DFT results

formula; symmetry; system; expt.; theory; computed band-gap energy [eV]
LaNiRuGe2; I-4m2; -; -; PBEsol; 0.0
ClO₂Rb; Cmcm, orthorhombic; (001)-plane biaxial strain: +1%; -; N12-SX; 4.4
ordered In₀.₂₅Ga₀.₇₅P₀.₅Sb₀.₅; Pm, monoclinic; ε_[100] = -1.5%, uniaxial; -; r2SCAN-L; 0.0
wurtzite cadmium selenide; P6₃mc, hexagonal; (112̄0)-plane biaxial strain: -0.8%; unstrained CdSe (hexagonal, P63mc): band gap 1.7 eV; HSE06; 1.6